DFT results

1. NaAlPoTe in Ima2, orthorhombic: r2SCAN+D3(BJ)-ATM ΔEf -0.7 eV/atom
2. YNb2Al4 in I4/mmm, tetragonal: HSE06 (remark: doubtful: it includes the strain energy of another functional's geometry) ΔEf -0.5 eV/atom
3. CaMnTe2O8 in C2/m, monoclinic: SCAN+rVV10 ΔEf -1.6 eV/atom
4. AgSbS2 in Pnma, orthorhombic: r2SCAN+D3(BJ) ΔEf -0.3 eV/atom [experiment: AgSbS2 (phase not stated): formation enthalpy -103 kJ/mol (298 K, EMF)]
5. VMnAl2 in F-43m, cubic: MACE-MPA-0 (machine-learned potential) ΔEf -0.2 eV/atom
6. Ti3Mg5 in Pmmm, orthorhombic: AM05 (remark: doubtful: it includes the strain energy of another functional's geometry) ΔEf 0.2 eV/atom
7. Ta4Nb3 in P6/mmm: r²SCAN ΔEf 0.1 eV/atom
8. Sr2CaCo3Si6 in C2/m, monoclinic: r²SCAN ΔEf -0.5 eV/atom
9. AgNi7 in P4/mmm, tetragonal: r2SCAN+rVV10 ΔEf 0.1 eV/atom
10. BaHCl2 in P2/m, monoclinic: N12 ΔEf -1.9 eV/atom
11. ordered Mg0.5Hg0.5S0.25Se0.75 in P3m1, trigonal: rVV10 ΔEf -0.7 eV/atom
12. Nb2WAu2 in I4/mmm, tetragonal: HSE06 ΔEf -0.1 eV/atom
13. chalcopyrite MgGeSb2: HSE06 ΔEf -0.1 eV/atom
14. double perovskite Ba2ZnWO6: LDA ΔEf -2.8 eV/atom
15. ScNb2B6 in P6/mmm, hexagonal: r2SCAN+rVV10 ΔEf -0.9 eV/atom
16. Rb2TlPO4 in I-42m, tetragonal: PBEsol ΔEf -1.9 eV/atom
17. Zn2OS in I-42d, tetragonal: vdW-DF2 ΔEf -1.3 eV/atom
18. In4GaN2Sb3 in R3m, rhombohedral: r²SCAN ΔEf 0.1 eV/atom
19. ordered PbS0.25Se0.5Te0.25 in C2/m, monoclinic: PBEsol ΔEf -0.5 eV/atom
20. InAlSe2 in C2/c: PBEsol ΔEf -0.6 eV/atom
21. Ni2Sn3 in P-3m1, trigonal: PBEsol ΔEf -0.1 eV/atom
22. AuSbTe in C2/c, monoclinic: revTPSS (remark: doubtful: it includes the strain energy of another functional's geometry) ΔEf -0.1 eV/atom
23. Ti5Rh4Al in P4/mmm, tetragonal: vdW-DF (remark: doubtful: it includes the strain energy of another functional's geometry) ΔEf -0.6 eV/atom
24. LiYSSe in R3m, rhombohedral: TPSS ΔEf -1.9 eV/atom